With r2SCAN meta-GGA, we obtain for CdZn$_{2}$Te$_{3}$ in No. 9 (remark: signs depend on the cell's orientation) a second-harmonic coefficient (d33) of 66.6 pm/V, a second-harmonic coefficient (d11) of -48.8 pm/V, a second-harmonic coefficient (d12) of 48.2 pm/V, a second-harmonic coefficient (d32) of -34.1 pm/V, a second-harmonic coefficient (d31) of -33.7 pm/V and a second-harmonic coefficient (d13) of 0.66 pm/V.
Calculations on YScIrO$_{6}$ in No. 163 with r2SCAN meta-GGA yield a rms displacement at 298 K (Y, c) of 0.066 Å, a rms displacement at 298 K (Y, perpendicular to c) of 0.077 Å, a rms displacement at 298 K (Sc, c) of 0.090 Å, a rms displacement at 298 K (Sc, perpendicular to c) of 0.066 Å, a rms displacement at 298 K (Ir, c) of 0.066 Å and a rms displacement at 298 K (Ir, perpendicular to c) of 0.054 Å.